Calculated properties

* AlGa2AsSb2, thin (010)-oriented layer, ~9 Å slab cut parallel to {100} of the tetragonal parent structure, with P occupying the outermost As sites: GGA-PBE mean nearest-neighbour distance 2.554 Å, height difference Δz between the highest and lowest atoms 7.128 Å, minimum distance d_min from a substitution site to any atom in the rest of the slab 2.384 Å
* InScO3 in C2/m, No. 12, (1 0 0) surface, film thickness 11.5 Å: GGA-PBE mean nearest-neighbour distance 2.092 Å, height difference between the highest and lowest nuclei in the film 10.10 Å, smallest interatomic separation 2.018 Å
* GeSi2N4 in P2_1/m, No. 11, (0 1 0) surface, film thickness 7.4 Å: DFT-LDA mean nearest-neighbour distance 1.703 Å, height difference between the highest and lowest nuclei in the film 6.489 Å, smallest interatomic separation 1.605 Å
* SnCoRu2 in Fm-3m, No. 225, (1 1 0) surface, film thickness 6.5 Å: GGA-PBEsol mean nearest-neighbour distance 2.557 Å, height difference between the highest and lowest nuclei in the film 5.005 Å, smallest interatomic separation 2.518 Å
* GaInSeTe in Cm, No. 8, two-dimensional crystal, thickness of 3 layers: rev-vdW-DF2 mean nearest-neighbour distance 2.618 Å, height difference Δz between the highest and lowest atoms 13.33 Å, mean interlayer d-spacing 4.985 Å
* GaIn2PAs2 in P3m1, No. 156, (11-20) surface, film thickness 4.2 Å: GGA-PBE mean nearest-neighbour distance 2.482 Å, height difference between the highest and lowest nuclei in the film 2.901 Å, smallest interatomic separation 2.316 Å
* CuAgS2 in P2_1/c, No. 14, (0 1 0) surface, film thickness 4.7 Å: GGA-PBE mean nearest-neighbour distance 2.296 Å, height difference between the highest and lowest nuclei in the film 3.119 Å, smallest interatomic separation 2.216 Å
* InAl3P4 in P3m1, (11-20) surface, 5.9 Å film: GGA-PBE mean nearest-neighbour distance 2.373 Å, height difference between the highest and lowest nuclei in the film 4.640 Å, smallest interatomic separation 2.318 Å
* Bi4Sb2Te2S7, two-dimensional crystal: GGA-PBEsol mean nearest-neighbour distance 2.740 Å, height difference Δz between the highest and lowest atoms 6.936 Å, lattice constant a 4.023 Å, b 21.01 Å, mean nearest-neighbour (NN) distance of tellurium for a coordination number of 3 3.132 Å, mean nearest-neighbour (NN) distance of sulfur for a coordination number of 3 2.744 Å
* RuMo in P-6m2, No. 187, (11-20) surface, film thickness 6.9 Å: GGA-PBE mean nearest-neighbour distance 2.606 Å, height difference between the highest and lowest nuclei in the film 5.329 Å, smallest interatomic separation 2.575 Å
* Mg2Cu in Fddd, (010) surface, 8.9 Å film: r²SCAN mean nearest-neighbour distance 2.592 Å, height difference between the highest and lowest nuclei in the film 8.180 Å, smallest interatomic separation 2.493 Å
* Al2Ga3Sb5 in R3m, No. 160, (11-20) surface, film thickness 4.4 Å: GGA-PBE mean nearest-neighbour distance 2.641 Å, height difference between the highest and lowest nuclei in the film 2.789 Å, smallest interatomic separation 2.638 Å
* Nb2CN in R-3m, No. 166, (10-10) surface, film thickness 4.5 Å: GGA-PBEsol mean nearest-neighbour distance 2.026 Å, height difference between the highest and lowest nuclei in the film 3.542 Å, smallest interatomic separation 1.975 Å
* YNiAl in P-62m, (10-10) surface, 6.0 Å film: GGA-PBE mean nearest-neighbour distance 2.609 Å, height difference between the highest and lowest nuclei in the film 4.706 Å, smallest interatomic separation 2.498 Å
* GaInSSe in P6_3mc, No. 186, two-dimensional crystal, 1L: PBE+D3(BJ) mean nearest-neighbour distance 2.514 Å, height difference Δz between the highest and lowest atoms 5.052 Å, lattice constant a 3.798 Å
* rock-salt magnesium selenide, (1 1 0) surface, film thickness 9.7 Å: GGA-PBE mean nearest-neighbour distance 2.656 Å, height difference between the highest and lowest nuclei in the film 7.917 Å, smallest interatomic separation 2.583 Å